PBEsol+DMFT predicts that tetragonal NiPt₂Co (No. 123) has a largest long-lived d-shell local moment in the paramagnetic state of 1.595 μ_B, a maximum instantaneous local moment of a d shell of 1.919 μ_B and a ratio of the quasiparticle effective mass to the band mass of 3.071. DFT (r2SCAN) gives InGa3Sb4 (Pmm2) a unit-cell parameter a of 4.410 Å, a lattice constant b of 8.835 Å, a cell length c of 6.228 Å, a ρ of 5.550 g cm⁻³ and a ⟨dNN⟩ of 2.677 Å. rVV10 predicts that Ca2LaN2 (R-3m) has an elastic constant C33 of 70.22 GPa, an elastic constant C44 of 2.96 GPa and a νH of 0.338. r²SCAN+D3(BJ)-ATM+SOC gives tetragonal Mg₂La₄TlGaN₂ (No. 139) (remark: doubtful: the cell and its end members may not have kept one structure) a formation energy referenced to the P4/mmm phases of MgLa₂TlN and MgLa₂GaN of 3.298 meV/atom.